DFT results

Rb2SbCl3F2 [P-1]
functional: r2SCAN+rVV10
gap slope with pressure: -141 meV/GPa
calculated gap slope with log volume: 2.99 eV
calculated least direct gap slope with log volume: 2.81 eV
hydrostatic bulk modulus: 21.2 GPa

SrTi(AsO4)2 [C2/m, no. 12]
functional: DFT-r2SCAN
gap slope with pressure: 17.6 meV/GPa
calculated gap slope with log volume: -0.95 eV
calculated least direct gap slope with log volume: -1.13 eV
hydrostatic bulk modulus: 54.2 GPa

C22H26O6S [Amm2, no. 38]
functional: r2SCAN+rVV10
gap slope with pressure: -115 meV/GPa
calculated gap slope with log volume: 1.26 eV
calculated least direct gap slope with log volume: 1.03 eV
hydrostatic bulk modulus: 11.0 GPa

15R-barium manganite
functional: r2SCAN+U
gap slope with pressure: 31.3 meV/GPa
calculated gap slope with log volume: -3.37 eV
calculated least direct gap slope with log volume: -2.81 eV
log moment slope with log volume: 0.37
hydrostatic bulk modulus: 108 GPa

spinel ZnSc2S4
functional: DFT-r2SCAN
gap slope with pressure: -24.9 meV/GPa
calculated gap slope with log volume: 2.05 eV
calculated least direct gap slope with log volume: 2.05 eV
hydrostatic bulk modulus: 82.3 GPa

Rb2NiF4 [I4/mmm, no. 139]
functional: r2SCAN+U
gap slope with pressure: 27.3 meV/GPa
calculated gap slope with log volume: -1.31 eV
calculated least direct gap slope with log volume: -1.39 eV
log moment slope with log volume: 0.01
hydrostatic bulk modulus: 48.1 GPa

ZnVO3 [P-1, no. 2]
functional: r2SCAN+U
gap slope with pressure: -11.4 meV/GPa
calculated gap slope with log volume: 0.52 eV
calculated least direct gap slope with log volume: -0.20 eV
log moment slope with log volume: 0.13
hydrostatic bulk modulus: 45.5 GPa

LaYS3 (lanthanum yttrium sulfide) [P2_1/m, no. 11]
functional: DFT-r2SCAN
gap slope with pressure: -37.4 meV/GPa
calculated gap slope with log volume: 2.88 eV
calculated least direct gap slope with log volume: 2.88 eV
hydrostatic bulk modulus: 77.1 GPa